Computed values

Q: What does PBEsol ΔSCF on r²SCAN+rVV10 geometries give for a C atom (in a molecule with no bond to the surface; bonded to 3 H and N; one of 4 alike) of intact adsorbed SiMe2(NMe2)2 on amorphous SiO<sub>2</sub> with a surface OH density of 4.1 nm⁻² (adsorption density 0.69 nm⁻²) (remark: not checked against measurements; one small patch, and a learned potential made the glass; the surface is metastable, as it has a lower form)?
A: The C 1s binding energy shift relative to C bonded to 3 H and one N in gas-phase SiMe2(NMe2)2 is 0.31 eV.